BiRuO3 (R3c), neutral Bi-on-Ru antisite, 30-atom cell by PBEsol => mean radial shift ⟨Δr⟩ of the defect's first neighbours (negative if inward) 0.184 Å, maximum atomic displacement in the host lattice 0.421 Å
rhombohedral KNbO3 (R3m), V_Nb (q = 0), supercell of 35 atoms by PBE => mean radial shift ⟨Δr⟩ of the defect's first neighbours (negative if inward) 0.279 Å, maximum atomic displacement in the host lattice 0.527 Å
RuFeS4 (P2/m), neutral Fe vacancy, under +1.5% of biaxial strain in the (010) plane (on the ordered crystal's own axes), 24-atom cell by PBEsol => mean radial shift ⟨Δr⟩ of the defect's first neighbours (negative if inward) 0.075 Å, maximum atomic displacement in the host lattice 0.101 Å
Ge4N4OS (Cm), V_Ge (q = 0) (4-fold site), supercell of 30 atoms by LDA => mean radial shift ⟨Δr⟩ of the defect's first neighbours (negative if inward) -0.005 Å, maximum atomic displacement in the host lattice 0.246 Å
Ga6P5As (Cm), neutral Ga vacancy (site 3 of 6), 36-atom cell by PBE => mean radial shift ⟨Δr⟩ of the defect's first neighbours (negative if inward) 0.017 Å, maximum atomic displacement in the host lattice 0.565 Å
Na4AuCuP2 (C2/m), V_P (q = 0), supercell of 32 atoms by PBE => mean radial shift ⟨Δr⟩ of the defect's first neighbours (negative if inward) 0.023 Å, maximum atomic displacement in the host lattice 0.198 Å
Zr2GaBiTe2 (P-4m2), neutral Ga vacancy, 24-atom cell by PBEsol => mean radial shift ⟨Δr⟩ of the defect's first neighbours (negative if inward) -0.026 Å, maximum atomic displacement in the host lattice 0.145 Å
Ti4CN3 (P-3m1), neutral N vacancy (site 2 of 2), 32-atom cell by PBEsol => mean radial shift ⟨Δr⟩ of the defect's first neighbours (negative if inward) 0.067 Å, maximum atomic displacement in the host lattice 0.084 Å
TiTaRu2 (P4/mmm), Ru_Ta (q = 0), supercell of 32 atoms by PBEsol => mean radial shift ⟨Δr⟩ of the defect's first neighbours (negative if inward) -0.022 Å, maximum atomic displacement in the host lattice 0.222 Å
Ba2ZrSnO6 (P4/mmm), V_O (q = 0) (next to 2 Sn), supercell of 30 atoms by r²SCAN => mean radial shift ⟨Δr⟩ of the defect's first neighbours (negative if inward) -0.165 Å, maximum atomic displacement in the host lattice 0.337 Å
NbTi3Si3Ge (Pm), Ge_Si (q = 0) (site 3 of 3), supercell of 32 atoms by PBEsol => mean radial shift ⟨Δr⟩ of the defect's first neighbours (negative if inward) 0.029 Å, maximum atomic displacement in the host lattice 0.072 Å
Se5S (C2), S_Se (q = 0) (site 2 of 3), supercell of 36 atoms by PBE+D3(BJ) => mean radial shift ⟨Δr⟩ of the defect's first neighbours (negative if inward) -0.054 Å, maximum atomic displacement in the host lattice 0.070 Å
SnGeSi2O8 (Cmmm), neutral O vacancy (next to 1 O, 2 Si and 1 Sn), 24-atom cell by PBE => mean radial shift ⟨Δr⟩ of the defect's first neighbours (negative if inward) -0.224 Å, maximum atomic displacement in the host lattice 0.816 Å
ScGe2SbTe5 (P3m1), V_Te (q = 0) (next to 6 Ge), supercell of 36 atoms by rev-vdW-DF2 => mean radial shift ⟨Δr⟩ of the defect's first neighbours (negative if inward) -0.103 Å, maximum atomic displacement in the host lattice 0.182 Å
Mg5ZnS6 (C2/m), neutral Mg-on-S antisite (next to 6 Mg), 24-atom cell by r²SCAN => mean radial shift ⟨Δr⟩ of the defect's first neighbours (negative if inward) 0.204 Å, maximum atomic displacement in the host lattice 0.240 Å
orthorhombic BaSi2 (Pnma), neutral Si vacancy (site 3 of 3), 24-atom cell by PBE => mean radial shift ⟨Δr⟩ of the defect's first neighbours (negative if inward) -0.086 Å, maximum atomic displacement in the host lattice 0.180 Å
Ga2AlN3 (P3m1), V_N (q = 0) (site 4 of 6), supercell of 48 atoms by PBEsol => mean radial shift ⟨Δr⟩ of the defect's first neighbours (negative if inward) -0.025 Å, maximum atomic displacement in the host lattice 0.088 Å
AlBN2 (P-4m2), V_N (q = 0), supercell of 32 atoms by PBE => mean radial shift ⟨Δr⟩ of the defect's first neighbours (negative if inward) 0.022 Å, maximum atomic displacement in the host lattice 0.271 Å
2H-CuGaO2 (P63/mmc), neutral Ga-on-Cu antisite, 32-atom cell by PBEsol => mean radial shift ⟨Δr⟩ of the defect's first neighbours (negative if inward) 0.092 Å, maximum atomic displacement in the host lattice 0.096 Å
CaCdSn (P31m), V_Sn (q = 0) (next to 6 Ca and 3 Cd), supercell of 27 atoms by LDA => mean radial shift ⟨Δr⟩ of the defect's first neighbours (negative if inward) -0.095 Å, maximum atomic displacement in the host lattice 0.212 Å
In3Ga2As5 (Cm), Ga_In (q = 0) (site 2 of 3), supercell of 30 atoms by r²SCAN => mean radial shift ⟨Δr⟩ of the defect's first neighbours (negative if inward) -0.137 Å, maximum atomic displacement in the host lattice 0.169 Å
RuCoAl2 (P4/mmm), Al_Ru (q = 0), supercell of 32 atoms by r²SCAN => mean radial shift ⟨Δr⟩ of the defect's first neighbours (negative if inward) 0.107 Å, maximum atomic displacement in the host lattice 0.115 Å
PdPtTe2Se2 (P3m1), V_Se (q = 0) (next to 3 Pt), supercell of 24 atoms by PBEsol => mean radial shift ⟨Δr⟩ of the defect's first neighbours (negative if inward) 0.068 Å, maximum atomic displacement in the host lattice 0.158 Å
Ga2PAs (R3m), neutral P-on-As antisite (site 1 of 2), 32-atom cell by PBEsol => mean radial shift ⟨Δr⟩ of the defect's first neighbours (negative if inward) -0.057 Å, maximum atomic displacement in the host lattice 0.064 Å
AlGa5As6 (Cm), Al_As (q = 0) (site 2 of 4), supercell of 36 atoms by PBE => mean radial shift ⟨Δr⟩ of the defect's first neighbours (negative if inward) 0.037 Å, maximum atomic displacement in the host lattice 0.110 Å
Ta2VC3 (I4/mmm), v_C (q = 0) (next to 2 Ta and 4 V), supercell of 30 atoms by PBEsol => mean radial shift ⟨Δr⟩ of the defect's first neighbours (negative if inward) 0.172 Å, maximum atomic displacement in the host lattice 0.208 Å
RuCuAl2 (P4/mmm), Ru_Cu (q = 0), supercell of 32 atoms by PBE => mean radial shift ⟨Δr⟩ of the defect's first neighbours (negative if inward) -0.019 Å, maximum atomic displacement in the host lattice 0.143 Å
Ge3Si3N8 (C2), V_N (q = 0) (site 4 of 4), supercell of 28 atoms by PBE => mean radial shift ⟨Δr⟩ of the defect's first neighbours (negative if inward) -0.044 Å, maximum atomic displacement in the host lattice 0.134 Å
SnPtS2Se2 (P3m1), Pt_Se (q = 0) (next to 3 Pt), supercell of 24 atoms by rev-vdW-DF2 => mean radial shift ⟨Δr⟩ of the defect's first neighbours (negative if inward) -0.181 Å, maximum atomic displacement in the host lattice 0.401 Å
W3MoSe5Te3 (P3m1), neutral Se vacancy (site 2 of 5), 36-atom cell by rev-vdW-DF2 => mean radial shift ⟨Δr⟩ of the defect's first neighbours (negative if inward) 0.023 Å, maximum atomic displacement in the host lattice 0.106 Å
NbTi3O8 (Cmmm), V_O (q = 0) (site 2 of 3), supercell of 24 atoms by r²SCAN => mean radial shift ⟨Δr⟩ of the defect's first neighbours (negative if inward) 0.346 Å, maximum atomic displacement in the host lattice 0.403 Å
ferroelectric SnPS3, P_S (q = 0) (site 1 of 6), supercell of 40 atoms by rVV10 => mean radial shift ⟨Δr⟩ of the defect's first neighbours (negative if inward) 0.012 Å, maximum atomic displacement in the host lattice 0.212 Å